DFT results

Task: estimate the r2SCAN result for Al₃Ca₃CuSn₂ (No. 189).
Answer: Ca-3d N(E_F) per eV per Ca atom 0.18, Cu-3d N(E_F) per eV per Cu atom 0.10, Al-3p N(E_F) per eV per Al atom 0.22, Sn-5s N(E_F) per eV per Sn atom 0.035 and Sn-5p N(E_F) per eV per Sn atom 0.25